NiCp2 adsorbed on bare Mo(110) (adsorbed without dissociation, 0.89/nm²) was studied in r²SCAN+rVV10 (remark: partly dissociated, with a bond stretched by over 18%; at best metastable, as a reacted form is lower in r2SCAN+rVV10), where its length of the shortest adsorbate-to-surface Ni-Mo bond equals 2.44 Å, its length of the shortest adsorbate-to-surface C-Mo bond equals 2.19 Å, its length of the shortest adsorbate-to-surface H-Mo bond equals 2.08 Å, its maximum change in Ni–C bond length upon adsorption equals 1.060 Å, its largest Δr(C–C) upon adsorption equals 0.080 Å and its maximum change in C–H bond length upon adsorption equals 0.052 Å.